First-principles data

Formula & Functional & Result \\
\hline
B2 LiTl(100) on top of monoclinic ZrO2(11-1) & r2SCAN+rVV10 & shortest interfacial contact distance 1.87 Å; dipole-induced potential shift at the interface -0.273 eV \\
cubic LiZn(110) on top of cubic Y2O3(110) & r2SCAN+rVV10 & shortest interfacial contact distance 1.81 Å; dipole-induced potential shift at the interface 1.97 eV \\
tetragonal Nb5Se4(110) on top of orthorhombic InSbS3(001) & r2SCAN+rVV10 & shortest interfacial contact distance 2.62 Å; dipole-induced potential shift at the interface -0.575 eV \\
P212121 As2O5(110) on I-42d SiO2(101) & r2SCAN+rVV10 & shortest interfacial contact distance 1.63 Å \\
Fm-3m ScS(100) on P-3m1 Mg3Sb2(10-11) & r2SCAN+rVV10 & shortest interfacial contact distance 2.56 Å; dipole-induced potential shift at the interface -0.270 eV \\
orthorhombic Ag3Sn(100) on top of rhombohedral Al4C3(0001) & r2SCAN+rVV10 & shortest interfacial contact distance 2.44 Å; dipole-induced potential shift at the interface 0.839 eV \\
face-centered cubic Ag(111) on top of chalcopyrite AgAlTe2(101) & r2SCAN+rVV10 & shortest interfacial contact distance 2.72 Å; dipole-induced potential shift at the interface 0.0306 eV \\
cubic SrTiO3(100) on top of cubic Si(100), fit 4 & r2SCAN+rVV10 & shortest interfacial contact distance 1.70 Å; dipole-induced potential shift at the interface -1.10 eV \\
hexagonal Ti(0001) on top of 2H delafossite AgAlO2(11-20) & r2SCAN+rVV10 & shortest interfacial contact distance 1.92 Å; dipole-induced potential shift at the interface 0.921 eV \\
Fm-3m Pd(111) on R3m KNO3(11-20) & r2SCAN+rVV10 & shortest interfacial contact distance 2.20 Å; dipole-induced potential shift at the interface 1.33 eV \\
Cmce Ga(111) on Cmcm NaAlF4(010) & r2SCAN+rVV10 & shortest interfacial contact distance 2.79 Å; dipole-induced potential shift at the interface 0.509 eV \\
Im-3m Na(110) on Fd-3m Gd2Sn2O7(110) & r2SCAN+rVV10 & shortest interfacial contact distance 2.16 Å; dipole-induced potential shift at the interface -0.914 eV \\
orthorhombic AuSn4(110) on top of cubic BeS(110) & r2SCAN+rVV10 & shortest interfacial contact distance 2.78 Å; dipole-induced potential shift at the interface -0.246 eV \\
rutile-type IrO2(100) on top of triclinic CaGe2O5(100) & r2SCAN+rVV10 & shortest interfacial contact distance 1.86 Å; dipole-induced potential shift at the interface 0.956 eV \\
fcc Cu(111) on top of monoclinic As2S3(010) & r2SCAN+rVV10 & shortest interfacial contact distance 2.22 Å; dipole-induced potential shift at the interface 0.121 eV \\
cubic AcH2(110) on top of orthorhombic Zn2SnO4(010) [spinel (110)] & r2SCAN+rVV10 & shortest interfacial contact distance 2.17 Å; dipole-induced potential shift at the interface -3.07 eV \\
orthorhombic HfSi2(010) on top of orthorhombic NiSi(001) & r2SCAN+rVV10 & shortest interfacial contact distance 2.28 Å \\
monoclinic Ta2Se3(10-1) on top of ferroelectric orthorhombic HfO2(100), fit 2 & r2SCAN+rVV10 & shortest interfacial contact distance 2.95 Å; dipole-induced potential shift at the interface -0.298 eV \\
tetragonal MnIr(101) on top of cubic MgSe(100) & r2SCAN+rVV10 & shortest interfacial contact distance 2.59 Å; dipole-induced potential shift at the interface 1.63 eV \\
bct In(110) on top of orthorhombic InI(111), fit 3 & r2SCAN+rVV10 & shortest interfacial contact distance 3.21 Å; dipole-induced potential shift at the interface -0.169 eV \\
orthorhombic Nb3B4(001) on top of orthorhombic LaScO3(001) & r2SCAN+rVV10 & shortest interfacial contact distance 2.01 Å; dipole-induced potential shift at the interface 1.67 eV \\
hexagonal NbN(10-10) on top of InSe(0001) [P-6m2] & r2SCAN+rVV10 & shortest interfacial contact distance 3.24 Å; dipole-induced potential shift at the interface 0.0468 eV \\
P63/mmc PtSn(10-10) on Pnma CaZrO3(010), fit 2 & r2SCAN+rVV10 & shortest interfacial contact distance 2.14 Å; dipole-induced potential shift at the interface 1.31 eV \\
ζ-Fe2N-type W2C(010) on top of orthorhombic Sr2Si(100) & r2SCAN+rVV10 & shortest interfacial contact distance 2.15 Å; dipole-induced potential shift at the interface 2.54 eV \\